Simulation summary

Formula & Case & Method & Remark & log10(R_W(110)/R_ZrO₂) for uptake at 150 °C \\
\hline
clean W(110) versus hydroxylated monoclinic ZrO₂(1̄11) with bridging OH at 4.5 per nm² & initial uptake of tetrakis(dimethylamido)hafnium after the inhibitor trimethoxy(propyl)silane (100 Pa; a full layer wherever it stays), precursor at 10 Pa & transition-state theory on optB88-vdW//r2SCAN+rVV10 (no better than guessing on published processes) & r2SCAN+rVV10 missed its lab check on sticking probabilities; first steps on ideal surfaces, not a film's selectivity; this approach missed its lab check on selectivity; uptake on ZrO2 may be too low & 35.0 \\